Computed values

formula; space group; case; theory; remark; result
cubic KAgSnF6; F-43m; -; PBE+D3(BJ); doubtful; hole mass (harmonic mean over directions) 2.298 m_e
monoclinic SnGeSiS6; Cc; under biaxial strain of -1% in the (001) plane; r2SCAN; doubtful; hole mass (harmonic mean over directions) 1.282 m_e
Zn3S2Se; R3; -; PBEsol; -; hole mass (harmonic mean over directions) 0.363 m_e
monoclinic La2LuAlO6; C2/m; -; r2SCAN; -; hole mass (harmonic mean over directions) 1.385 m_e
tetragonal Mg2HfTiO6; P4/mmm; -; PBEsol; doubtful; hole mass (harmonic mean over directions) 1.595 m_e
monoclinic SnSiO4; P2; -; PBE+D3(BJ); -; hole mass (harmonic mean over directions) 6.468 m_e
monoclinic Sn2GeSiO8; C2; under biaxial strain of -1.5% in the (001) plane; PBE; doubtful; hole mass (harmonic mean over directions) 4.088 m_e
orthorhombic RbScHf2O6; Amm2; under 2.5 GPa; PBE; -; hole mass (harmonic mean over directions) 1.819 m_e
HfZrSi2O8; I-4; -2% uniaxial strain along [001]; PBEsol; doubtful; hole mass (harmonic mean over directions) 1.403 m_e
TlI; F-43m; -; PBEsol; -; hole mass (harmonic mean over directions) 1.074 m_e
tetragonal PbCaZr2O6; P4/mmm; -; PBEsol; doubtful; hole mass (harmonic mean over directions) 1.831 m_e
rhombohedral Al4P3As; R3m; +0.5% uniaxial deformation along [11-20]; PBEsol; -; "hole mass (harmonic mean over directions) 0.394 m_e; energy relative to the unstrained cell 0.182 meV/atom; uniaxial stress, positive in tension 0.585 GPa"